DFT results

Calculations on MoO6Re [P4/nmm, #129] with r2SCAN+U yield a crystallographic density D_x of 5.82 g/cm^3, an energy above the convex hull of competing phases of 20 meV per atom and a N(E_F) of 0.18 per eV per atom.